First-principles data

At the HSE06 level, Lu2RuNi3 (R-3m) (-2.4% biaxial strain in the (10-10) plane) shows an average DOS within approximately ±0.2 eV of the Fermi level of 0.662 states/eV per atom, an energy relative to the unstrained structure of 11.27 meV/atom and an average in-plane stress (tensile positive) of -5.279 GPa.

At the MS0 level, LaNi2P2 (#139) shows an average DOS within approximately ±0.2 eV of the Fermi level of 0.362 states/eV per atom.

According to BLYP, W5Ag (#65) has an average DOS within approximately ±0.2 eV of the Fermi level of 0.925 states/eV per atom.

At the LDA level, Sc3Pt2In (#123) shows an average DOS within approximately ±0.2 eV of the Fermi level of 0.720 states/eV per atom.

According to LDA (VWN), TiCo2Pt (#123) (-0.75% biaxial strain in the (001) plane) has an average DOS within approximately ±0.2 eV of the Fermi level of 0.994 states/eV per atom, a Fermi velocity averaged over the Fermi surface of 2.333 10⁵ m/s, a spin polarization around the Fermi energy of -53.74 % and a max. atomic spin moment m_s of 1.023 μB.

At the optB88-vdW level, TiNbCN (#164) shows an average DOS within approximately ±0.2 eV of the Fermi level of 0.405 states/eV per atom.

At the HSE06 level, TiZrTaSe6 (#156) (-0.75% biaxial strain in the (0001) plane) shows an average DOS within approximately ±0.2 eV of the Fermi level of 0.279 states/eV per atom.

According to optB88-vdW, Mo5Ru3 (Cmmm) (on the lattice of Ta5Ru3) has an average DOS within approximately ±0.2 eV of the Fermi level of 1.062 states/eV per atom.

At the PBEsol level, AgLaSn (#139) (remark: doubtful: the average over energy may be far from the value at the Fermi level itself, and can even change the other way) shows an average DOS within approximately ±0.2 eV of the Fermi level of 1.074 states/eV per atom.

According to HSE06, MgLaGe2 (#123) has an average DOS within approximately ±0.2 eV of the Fermi level of 0.466 states/eV per atom, a Fermi velocity averaged over the Fermi surface of 6.686 10⁵ m/s, a Voigt–Reuss–Hill shear modulus of 37.64 GPa, a polycrystalline Young's modulus (Hill) of 94.19 GPa, a c11 of 98.22 GPa and a c12 of 38.48 GPa.

At the SOGGA level, CsSrP (#166) shows an average DOS within approximately ±0.2 eV of the Fermi level of 0.406 states/eV per atom.

According to optB86b-vdW, Pb5C2Ge3 (R3m) (at 4 GPa) has an average DOS within approximately ±0.2 eV of the Fermi level of 0.245 states/eV per atom.

At the r2SCAN+rVV10 level, Li2OsCl6 (#148) shows an average DOS within approximately ±0.2 eV of the Fermi level of 0.505 states/eV per atom, a spin polarization around the Fermi energy of -100 % and a max. atomic spin moment m_s of 1.527 μB.

According to vdW-DF-C09, PdAu (#12) has an average DOS within approximately ±0.2 eV of the Fermi level of 0.809 states/eV per atom and a Fermi velocity averaged over the Fermi surface of 3.517 10⁵ m/s.

At the N12 level, InNiF6 (R-3) (+3% uniaxial strain along [0001]) shows an average DOS within approximately ±0.2 eV of the Fermi level of 0.523 states/eV per atom, a spin polarization around the Fermi energy of 100 % and a max. atomic spin moment m_s of 0.792 μB.

At the HSE06 level, WMoIrPt (Pmmm) shows an average DOS within approximately ±0.2 eV of the Fermi level of 0.331 states/eV per atom and a Fermi velocity averaged over the Fermi surface of 8.005 10⁵ m/s.